DFT results

HSE06 hybrid DFT gives a pair made of hafnium-site silicon and hafnium-site tin in baddeleyite-type hafnium dioxide (energetically preferred configuration in each charge state) (remark: not checked against measurements) a (1+/0) level relative to the valence band maximum of 0.79 eV, a pressure dependence of the (+1/0) level above E_V, d(E_T − E_V)/dP of -11 meV/GPa and a pressure coefficient of E_C − ε(+1/0) of 11 meV/GPa.
DFT (PBEsol) gives the band of the symmetric Hf-N stretch of N bonded to two C and Hf (mixed with the rock of CH3 bonded to N; symmetric N-C stretch of CH3 bonded to N; one mode per cell) at the reacting site after the step Mg-O-H* + Hf(NMe2)4 → Mg-O-Hf(NMe2)3* + HNMe2 (earlier: MgCp2 binds at O-H and loses Cp as CpH, then H2O replaces the grafted group's Cp with OH, releasing CpH) on hydroxylated α-cristobalite SiO₂(101) (single silanols, 4.9 OH/nm²) (simulation cell of 1.6 nm²) (remark: such values missed their lab check in r2SCAN+rVV10; the product may have lower forms) a harmonic normal-mode frequency of 519 cm⁻¹.
HSE06 hybrid DFT gives titanium-site nickel in tetragonal strontium titanium oxide (charge -2, spin 1, about C4h symmetry, nucleus: Ni with 6 O at 2.04 Å, part of the defect and with the most spin) (remark: some of the distortion may be the host's own) a Voronoi atomic spin population ρ of 1.737 electrons, a s-projected spin magnetization within the atom's PAW sphere of 0.003 electrons, a net p-electron spin within the atom's projector augmented-wave sphere of 0.001 electrons and a d contribution to the site's PAW-sphere spin magnetisation of 1.724 electrons.
r2SCAN meta-GGA gives an O atom (bonded to 1 In, 1 Ga and 1 Zn at 1.86 to 2.07 Å) in amorphous In-Ga-Zn oxide (In:Ga:Zn = 1:1:2) (defect-free, quenched sample 7) (remark: such values missed their lab check; a learned potential made the glass) a nuclear quadrupole coupling constant C_Q of ¹⁷O of 3.25 MHz and a quadrupolar asymmetry parameter η_Q of 0.84.
TASK gives C substituting for O near the a-Al₂O₃/a-InGaZn₄O₇ interface (a-Al₂O₃ side of interface 1, d = 0.3 Å) (remark: one site in one model; shallow levels aren't counted; includes a wider rearrangement of the stack; its depth differs with its charge) an equilibrium trap charge state with E_F at E_v of a-InGaZn₄O₇ of 6 e and a defect charge state with the Fermi level at the conduction band edge of amorphous InGaZn₄O₇ of -2 e.
PBEsol on HSE06 geometries predicts that a pair made of silicon-site beryllium and silicon-site beryllium in 4H-carborundum (4H polytype, charge -1, spin 1/2, on the hexagonal site of Si and the hexagonal site of Si, about C1 symmetry, nucleus: Be with 3 C at 1.73 to 1.89 Å, part of the defect, 2.17 Å from the atom with the most spin) has an isotropic hyperfine coupling constant for ⁹Be of 0.96 MHz, an axial hyperfine constant (A∥ − a_iso)/2 of the ⁹Be nucleus of -1.10 MHz, a ⁹Be quadrupole coupling constant of 1.11 MHz and a Voronoi atomic spin population ρ of 0.049 electrons.
B2GP-PLYP-D3(BJ)//ωB97X-D3(BJ) predicts that the gas-phase dissociation NbCl5(NHMe2) → NbCl4(NHMe2) + Cl (remark: not checked against measurements) has a dissociation energy at 0 K of 3.02 eV.
r2SCAN-D4//ωB97X-D3(BJ) gives the gas-phase reaction W(OH)₂Br₃ + H₂O → W(OH)₃Br₂ + HBr (remark: the same calculation in ωB97M-V missed its lab check on transition metals' reaction enthalpies; strong spin-orbit coupling is left out) a ΔH of reaction at 298 K of 8.7 kJ mol⁻¹.
ωB97M-V/SMD//B3LYP-D4 gives aqueous-phase Ge-O bond scission by HF in the SiGe oxide model cluster Ge(OH)₃-OSiH₃ (with 6 extra explicit water molecules and 1 M etchant, via an associative route) (remark: this method missed its lab check) an electronic energy of the pre-reaction complex with respect to the separated reactants of -55.5 kJ mol⁻¹, an electronic energy change from the separated reactants to the first transition state (forming the Ge-F bond) of -42.8 kJ mol⁻¹, an electronic energy of formation of the first intermediate (adduct) from the isolated reactants of -70.0 kJ mol⁻¹, a ΔE(TS2, 2 H transfers) relative to separated reactants of -49.6 kJ mol⁻¹, an electronic energy ΔE of intermediate 2 (adduct) referenced to the free reactants of -57.9 kJ mol⁻¹ and an E_elec(TS3, Ge–O cleavage) − ΣE_elec(isolated reactants) of -47.8 kJ mol⁻¹.
r2SCAN with HSE06 band edges predicts that aluminum-site palladium in luzonite Ga₀.₇₅Al₀.₂₅As (ordered alloy, under the most favorable growth conditions for the defect, Δμ_Pd = -0.75 eV and Δμ_Al = -1.11 eV relative to the elemental phases) (remark: not checked against measurements) has a formation energy with the Fermi level at midgap of 2.01 eV.
optB88-vdW//rev-vdW-DF2 predicts that O₂* splitting into 2 O* on Ru(101̄5) precovered with 1.2 dmbd per nm² (1.69 nm² cell, dmbd: 2,3-dimethylbutadiene) (remark: the same calculation in rev-vdW-DF2 missed its lab check on clean surfaces' barriers; an adsorbed state may be short-lived; it may split as it lands) has an E_TS − E_IS, with the adsorbed reactant as initial state of 0.00 eV.
rev-vdW-DF2 predicts that 4-atom Zn cluster on clean Ge(100), p(2×2) asymmetric-dimer reconstruction (lowest-energy isomer identified, without surface reaction) (remark: the same calculation in r2SCAN+rVV10 missed its lab check; may include a change of the surface itself) has an energy per atom to break the cluster up completely into isolated adatoms on the surface of 0.09 eV, an E_(N−1) + E_1 − E_N (adsorbed clusters and isolated adatom) of 0.04 eV, an excess energy per atom relative to the bulk metal of 0.15 eV, a binding energy per atom relative to free atoms (positive = bound) of 0.95 eV and an E_2 + E_2 − E_N (adsorbed clusters, N the total number of atoms) of 0.27 eV.
HSE06 on r2SCAN geometries predicts that an O atom (bonded to 3 Ga; 2.83 Å from the defect) at an O vacancy with one H 4.0 Å away (charge -1; as H on metal; the missing O was bonded to 1 Ga and 2 Zn; the metals nearest to the vacant site are Zn at 1.4 Å, Zn at 1.7 Å, Ga at 2.1 Å, Ga at 3.1 Å and Zn at 3.2 Å) in gallium zinc oxide (amorphous, 1 Ga per 2 Zn) (remark: such values missed their lab check; a learned potential made the glass; metals trap two of the electrons, and in HSE06 such forms are almost never as stable as charge +1) has a nuclear quadrupole coupling constant C_Q of ¹⁷O of 5.87 MHz.
DD-r2SCAN gives F on N's site next to In on Ga's site in wurtzite GaN (P63mc) (in its lowest form at each charge) (remark: not checked against measurements) a ΔV_rel (q = +2, E_F = E_V) of 12.7 Å³, a ΔV_rel (q = +2, E_F = E_C) of 24.7 Å³, a linear strain dependence of the formation energy under in-plane biaxial tension on (001), defect charge +2, Fermi level pinned at the valence band edge of -313 meV/%, a rate of change of the formation energy with uniaxial-stress tensile strain along [100], q = +2, Fermi energy at the valence band edge, lowest value over orientations of -120 meV/% and a max. dE_f/dε over orientations (uniaxial stress ∥ [100], tensile ε > 0, q = +2, E_F = E_VBM) of -98 meV/%.
rev-vdW-DF2 gives monolayer InS (GaSe type) on monolayer SnSe₂, parallel-stacked, AbC BccB (site order bottom to top, uppercase = anion, coherently strained layers) (remark: not checked against measurements) an electrostatic potential difference (vacuum above minus vacuum below) of 10.8 mV, an interlayer shear mode of rigid layers of 14.4 cm⁻¹ and an interlayer breathing frequency ω_LB in the rigid-layer model of 27.0 cm⁻¹.
r2SCAN+rVV10 + harmonic transition-state theory on rescaled r2SCAN geometries and vibrations gives nitrogen hopping between interstitial positions in hexagonal rhenium (Re) (P6₃/mmc) (along [001], the fastest diffusion direction, p(NH₃) = p(H₂) = 1 bar, assuming a dilute solution and no compound formation) (remark: the same calculation in r2SCAN missed its lab check on diffusivities) a base-10 logarithm of the permeability in atoms per meter per second at 100 °C of -12.7, a base-10 logarithm of the permeability in atoms per meter per second at 400 °C of 4.0 and a base-10 logarithm of the permeability in atoms per meter per second at 800 °C of 12.0.